Simulation summary

| Crystal | Symmetry | Case | Functional | Remark | Result |
|---|---|---|---|---|---|
| cubic struvite analogue CsMgAsO₄·6H₂O | - | n-type carriers | HSE06+SOC | - | thermoelectric power (TEP) at 300 K with doping of 1e+18 per cubic centimetre -404 μV K⁻¹; thermoelectric power (TEP) at 300 K with doping of 1e+19 per cubic centimetre -213 μV K⁻¹; thermoelectric power (TEP) at 300 K with doping of 1e+20 per cubic centimetre -69 μV K⁻¹ |
| delafossite YCuO₂ | #166 | hole-type charge carriers | r²SCAN+SOC | - | thermoelectric power (TEP) at 300 K with doping of 1e+18 per cubic centimetre 811 μV K⁻¹; thermoelectric power (TEP) at 300 K with doping of 1e+19 per cubic centimetre 613 μV K⁻¹; thermoelectric power (TEP) at 300 K with doping of 1e+20 per cubic centimetre 414 μV K⁻¹; thermoelectric power (TEP) at 300 K with doping of 1e+21 per cubic centimetre 217 μV K⁻¹ |
| Sr10(PO4)6S | P-3 | electrons | HSE06+SOC | - | thermoelectric power (TEP) at 300 K with doping of 1e+18 per cubic centimetre -468 μV K⁻¹; thermoelectric power (TEP) at 300 K with doping of 1e+19 per cubic centimetre -274 μV K⁻¹; thermoelectric power (TEP) at 300 K with doping of 1e+20 per cubic centimetre -110 μV K⁻¹; thermoelectric power (TEP) at 300 K with doping of 1e+21 per cubic centimetre -27 μV K⁻¹ |
| Sr₃WN₄ | #31 | n-type carriers | r²SCAN+SOC | - | thermoelectric power (TEP) at 300 K with doping of 1e+18 per cubic centimetre -522 μV K⁻¹; thermoelectric power (TEP) at 300 K with doping of 1e+19 per cubic centimetre -325 μV K⁻¹; thermoelectric power (TEP) at 300 K with doping of 1e+20 per cubic centimetre -140 μV K⁻¹; thermoelectric power (TEP) at 300 K with doping of 1e+21 per cubic centimetre -30 μV K⁻¹ |
| α-Bi₂O₂(SeO₃) | - | hole-type charge carriers | r²SCAN+SOC | - | thermoelectric power (TEP) at 300 K with doping of 1e+18 per cubic centimetre 622 μV K⁻¹; thermoelectric power (TEP) at 300 K with doping of 1e+19 per cubic centimetre 424 μV K⁻¹; thermoelectric power (TEP) at 300 K with doping of 1e+20 per cubic centimetre 228 μV K⁻¹; thermoelectric power (TEP) at 300 K with doping of 1e+21 per cubic centimetre 53 μV K⁻¹ |
| Ba(OH)₂·H₂O | #26 | hole-type charge carriers | HSE06+SOC | - | thermoelectric power (TEP) at 300 K with doping of 1e+18 per cubic centimetre 724 μV K⁻¹; thermoelectric power (TEP) at 300 K with doping of 1e+19 per cubic centimetre 526 μV K⁻¹; thermoelectric power (TEP) at 300 K with doping of 1e+20 per cubic centimetre 332 μV K⁻¹; thermoelectric power (TEP) at 300 K with doping of 1e+21 per cubic centimetre 168 μV K⁻¹ |
| CaNb₂O₃(PO₄)₂ | #15 | hole-type charge carriers | HSE06+SOC | - | thermoelectric power (TEP) at 300 K with doping of 1e+18 per cubic centimetre 648 μV K⁻¹; thermoelectric power (TEP) at 300 K with doping of 1e+19 per cubic centimetre 450 μV K⁻¹; thermoelectric power (TEP) at 300 K with doping of 1e+20 per cubic centimetre 255 μV K⁻¹; thermoelectric power (TEP) at 300 K with doping of 1e+21 per cubic centimetre 77 μV K⁻¹ |
| LiNO₃·3H₂O | #63 | n-type carriers | HSE06+SOC | - | thermoelectric power (TEP) at 300 K with doping of 1e+18 per cubic centimetre -633 μV K⁻¹; thermoelectric power (TEP) at 300 K with doping of 1e+19 per cubic centimetre -435 μV K⁻¹; thermoelectric power (TEP) at 300 K with doping of 1e+20 per cubic centimetre -242 μV K⁻¹; thermoelectric power (TEP) at 300 K with doping of 1e+21 per cubic centimetre -83 μV K⁻¹ |
| InSb | - | n-type carriers | r²SCAN+SOC | The undoped crystal's own electrons and holes change the coefficient by 10 μV/K or more up to 10¹⁸ per cm³ at 600 K and up to 10¹⁹ at 900 K, and the second set's often at heavier doping and lower temperature too. Those values hang on the gap, and on giving electrons and holes the same relaxation time. r2SCAN can close a real gap. HSE06 gives these bands a gap of 0.12 eV | thermoelectric power (TEP) at 300 K with doping of 1e+18 per cubic centimetre -68 μV K⁻¹; thermoelectric power (TEP) at 300 K with doping of 1e+19 per cubic centimetre -33 μV K⁻¹ |
| V2WO8 | Cm | electrons | r²SCAN+SOC | - | thermoelectric power (TEP) at 300 K with doping of 1e+18 per cubic centimetre -608 μV K⁻¹; thermoelectric power (TEP) at 300 K with doping of 1e+19 per cubic centimetre -411 μV K⁻¹; thermoelectric power (TEP) at 300 K with doping of 1e+20 per cubic centimetre -222 μV K⁻¹; thermoelectric power (TEP) at 300 K with doping of 1e+21 per cubic centimetre -72 μV K⁻¹ |
| Cu2CdSiSe2S2 | C2 | holes | HSE06+SOC | - | thermoelectric power (TEP) at 300 K with doping of 1e+18 per cubic centimetre 488 μV K⁻¹; thermoelectric power (TEP) at 300 K with doping of 1e+19 per cubic centimetre 298 μV K⁻¹; thermoelectric power (TEP) at 300 K with doping of 1e+20 per cubic centimetre 152 μV K⁻¹; thermoelectric power (TEP) at 300 K with doping of 1e+21 per cubic centimetre 82 μV K⁻¹ |
| CaZr(BO₃)₂ | #148 | hole-type charge carriers | r²SCAN+SOC | - | thermoelectric power (TEP) at 300 K with doping of 1e+18 per cubic centimetre 704 μV K⁻¹; thermoelectric power (TEP) at 300 K with doping of 1e+19 per cubic centimetre 506 μV K⁻¹; thermoelectric power (TEP) at 300 K with doping of 1e+20 per cubic centimetre 311 μV K⁻¹; thermoelectric power (TEP) at 300 K with doping of 1e+21 per cubic centimetre 141 μV K⁻¹ |